First-principles data

Q: What does ωB97M-V/C-PCM//B3LYP-D4 give for water-induced Si-C bond scission in the Si(OH)$_{3}$-CH$_{2}$CH$_{2}$SiH$_{3}$ cluster model of SiC or SiCO in aqueous solution (direct mechanism in pure water, no adduct, 3 extra explicit H2O) (remark: this method missed its lab check)?
A: The free energy of the pre-reaction complex with respect to the isolated reactants at 25 °C is 13.4 kJ mol⁻¹, the Gibbs energy of the transition state relative to the separated reactants (Si-O forms, Si-C breaks and 4 H transfers, 25 °C) is 207.4 kJ/mol and the relative Gibbs energy of the post-reaction complex (25 °C, separated reactants as zero) is -78.6 kJ mol⁻¹.

Q: What does LC-ωPBE-D3(BJ)/SMD//B3LYP-D4 give for the aqueous cleavage of the Si-N bond of SiH-NH at a corner of the cage Si4(NH)6, whose other corners bear H (a cluster model of silicon nitride) by water (+3 explicit H2O, pure H2O, associative) (remark: this method missed its lab check)?
A: The free energy of the pre-reaction complex with respect to the isolated reactants at 25 °C is 2.0 kJ mol⁻¹, the ΔG‡(TS1) vs. separated reactants (Si–O formation + H transfer, 25 °C) is 76.5 kJ mol⁻¹, the ΔG(INT) vs. separated reactants (adduct, 25 °C) is 26.8 kJ mol⁻¹, the Gibbs free energy of TS2 (Si–N bond cleavage) relative to the separated reactants at 25 °C is 28.0 kJ mol⁻¹ and the relative Gibbs energy of the post-reaction complex (25 °C, separated reactants as zero) is -94.2 kJ mol⁻¹.

Task: estimate the ωB97M-V/C-PCM//B3LYP-D4 result for the aqueous cleavage of the Sn-O bond of Sn(OH)3-OGa(OH)2(H2O) (a cluster model of an oxide of In, Ga, Zn or Sn, such as IGZO or ITO) by water (model with 3 extra explicit waters, bond hydrolysis in pure water) (remark: this method missed its lab check; includes the metal's uptake of water; the metal may hold too few waters; forms with a further bridge, which can be much lower, were left out).
Answer: free energy of the pre-reaction complex with respect to the isolated reactants at 25 °C -71.5 kJ mol⁻¹, G(TS) − ΣG(isolated reactants) for Sn–O bond cleavage at 25 °C -27.9 kJ mol⁻¹ and relative Gibbs energy of the post-reaction complex (25 °C, separated reactants as zero) -38.1 kJ mol⁻¹

Task: estimate the r2SCAN-D4/SMD//B3LYP-D4 result for the aqueous cleavage of the Si-C bond of SiF3-CH3 (a cluster model of a low-k organosilicate) by F⁻ with NH4⁺ (3 further explicit waters, etchant at 1 mol/L, its parts already together, associative path) (remark: this method missed its lab check).
Answer: free energy of the pre-reaction complex with respect to the isolated reactants at 25 °C 18.9 kJ mol⁻¹, free energy of the Si–F bond-forming transition state TS1 relative to the isolated reactants at 25 °C 23.8 kJ mol⁻¹, ΔG of the first intermediate (adduct) vs. separated reactants at 25 °C -4.9 kJ mol⁻¹, G(TS2) − ΣG(isolated reactants) for the Si–O bond-forming step at 25 °C 27.3 kJ mol⁻¹, relative free energy at 25 °C of the adduct formed as the second intermediate, with the sum of the isolated reactants set to zero 25.3 kJ mol⁻¹ and Gibbs energy of the third transition state relative to the separated reactants (Si-C breaks and H transfer, 25 °C) 108.3 kJ/mol

Task: estimate the r2SCAN-D4/SMD//B3LYP-D4 result for aqueous-phase Si–Br cleavage through HF attack on a Si(SiH$_{3}$)$_{3}$–Br cluster representing silicon after halogen etching (1 further explicit water, etchant at 1 mol/L, associative path) (remark: this method missed its lab check).
Answer: free energy of the pre-reaction complex with respect to the isolated reactants at 25 °C 33.4 kJ mol⁻¹, ΔG‡(TS1) vs. separated reactants (Si–F formation + H transfer, 25 °C) 35.3 kJ mol⁻¹, ΔG(INT) vs. separated reactants (adduct, 25 °C) 36.1 kJ mol⁻¹ and relative Gibbs energy of the post-reaction complex (25 °C, separated reactants as zero) 23.6 kJ mol⁻¹

Q: What does ωB97M-V/SMD//B3LYP-D4 give for the aqueous reaction of water with the SiO$_{2}$ model cluster Si(OH)$_{2}$F-OSiH$_{3}$ that breaks the Si–O bond (+3 explicit H2O, pure H2O, associative) (remark: this method missed its lab check)?
A: The free energy of the pre-reaction complex with respect to the isolated reactants at 25 °C is 9.4 kJ mol⁻¹, the free energy of the Si–O bond-forming transition state TS1 relative to the isolated reactants at 25 °C is 33.7 kJ mol⁻¹, the ΔG of the first intermediate (adduct) vs. separated reactants at 25 °C is 26.2 kJ mol⁻¹, the relative free energy at 25 °C of the adduct formed as the second intermediate, with the sum of the isolated reactants set to zero is 47.5 kJ mol⁻¹, the Gibbs free energy of TS3 (H transfer) relative to the separated reactants at 25 °C is 50.0 kJ mol⁻¹ and the relative Gibbs energy of intermediate 3 (adduct, 25 °C, separated reactants = 0) is 49.7 kJ mol⁻¹.

Task: estimate the DLPNO-CCSD(T)/CBS//B3LYP-D4 plus ωB97M-V/SMD solvation result for Si–Si bond rupture in aqueous medium with HF as the etching species (silicon represented by the cluster Si(SiH$_{3}$)F$_{2}$–SiH$_{3}$) (1 further explicit water, etchant at 1 mol/L, direct path with no adduct) (remark: this method missed its lab check).
Answer: free energy of the pre-reaction complex with respect to the isolated reactants at 25 °C 26.4 kJ mol⁻¹, free energy of activation (ΔG‡) measured from the separate reactants for Si-Si bond rupture accompanied by Si-F bond formation and 2 hydrogen transfers at 25 °C 129.5 kJ mol⁻¹ and relative Gibbs energy of the post-reaction complex (25 °C, separated reactants as zero) -101.4 kJ mol⁻¹

Q: What does DLPNO-CCSD(T)/CBS//B3LYP-D4 plus ωB97M-V/SMD solvation give for the aqueous reaction of water with the SiO$_{2}$ model cluster Si(OH)$_{3}$-OSiH$_{3}$ that breaks the Si–O bond (no further explicit waters, etchant at 1 mol/L, associative path) (remark: this method missed its lab check)?
A: The free energy of the pre-reaction complex with respect to the isolated reactants at 25 °C is 10.2 kJ mol⁻¹, the free energy of the Si–O bond-forming transition state TS1 relative to the isolated reactants at 25 °C is 106.5 kJ mol⁻¹, the ΔG(INT) vs. separated reactants (adduct, 25 °C) is 101.5 kJ mol⁻¹, the G(TS2) − G(separated reactants) for Si–O bond breaking with H transfer at 25 °C is 152.6 kJ mol⁻¹ and the relative Gibbs energy of the post-reaction complex (25 °C, separated reactants as zero) is 32.4 kJ mol⁻¹.

Task: estimate the LC-ωPBE-D3(BJ)/SMD//B3LYP-D4 result for H$_{3}$PO$_{4}$-induced Si–O scission of Si(NH$_{2}$)(OH)$_{2}$-OSiH$_{3}$ (SiON cluster model) in water (with 3 extra explicit water molecules and 1 M etchant, via an associative route) (remark: this method missed its lab check).
Answer: free energy of the pre-reaction complex with respect to the isolated reactants at 25 °C -4.5 kJ mol⁻¹, ΔG of the first intermediate (adduct) vs. separated reactants at 25 °C -38.4 kJ mol⁻¹, relative free energy at 25 °C of the adduct formed as the second intermediate, with the sum of the isolated reactants set to zero 18.4 kJ mol⁻¹, TS3 free energy vs. free reactants (Si-O bond rupture, 25 °C) 30.4 kJ mol⁻¹ and relative Gibbs energy of the post-reaction complex (25 °C, separated reactants as zero) 12.7 kJ mol⁻¹

Task: estimate the ωB97M-V/SMD//B3LYP-D4 result for the aqueous Zr(OH)$_{2}$F-OZr(OH)$_{3}$ + HCl reaction (Zr–O cleavage, ZrO$_{2}$ cluster model) (via initial addition of the incoming ligand to the metal, 1 M etchant as a preformed complex, 3 added explicit waters) (remark: this method missed its lab check; includes the metal's uptake of water; the metal may hold too few waters; forms with a further bridge, which can be much lower, were left out).
Answer: free energy of the pre-reaction complex with respect to the isolated reactants at 25 °C -99.8 kJ mol⁻¹, free energy of the Zr–Cl bond-forming transition state TS1 relative to the isolated reactants at 25 °C -85.7 kJ mol⁻¹, Gibbs energy with respect to the infinitely separated reactants of the intermediate with the bond intact and a new group other than water coordinated to the metal at 25 °C -128.0 kJ mol⁻¹, Gibbs free energy of TS2 (Zr–O bond cleavage) relative to the separated reactants at 25 °C -74.1 kJ mol⁻¹ and relative Gibbs energy of the post-reaction complex (25 °C, separated reactants as zero) -90.3 kJ mol⁻¹

Task: estimate the LC-ωPBE-D3(BJ)/SMD//B3LYP-D4 result for the aqueous cleavage of the Ge-Si bond of Ge(OSiH3)3-SiH3 (a cluster model of SiGe under its native oxide) by water (direct mechanism in pure water, no adduct, 3 extra explicit H2O) (remark: this method missed its lab check).
Answer: free energy of the pre-reaction complex with respect to the isolated reactants at 25 °C 25.0 kJ mol⁻¹, activation free energy with respect to the isolated reactants at 25 °C (Ge–Si scission with Ge–O formation and H transfer) 187.8 kJ mol⁻¹ and relative Gibbs energy of the post-reaction complex (25 °C, separated reactants as zero) 11.8 kJ mol⁻¹

Q: What does ωB97M-V/SMD//B3LYP-D4 give for aqueous Si–N bond cleavage by HF and H$_{3}$O⁺ at a SiH-NH corner site of the Si$_{4}$(NH)$_{6}$ cage model of silicon nitride (other corners H-terminated) (associative mechanism, 3 additional explicit waters, preformed etchant complex at 1 mol/L) (remark: this method missed its lab check)?
A: The free energy of the pre-reaction complex with respect to the isolated reactants at 25 °C is -20.0 kJ mol⁻¹, the ΔG(INT) vs. separated reactants (adduct, 25 °C) is -91.0 kJ mol⁻¹ and the relative Gibbs energy of the post-reaction complex (25 °C, separated reactants as zero) is -159.1 kJ mol⁻¹.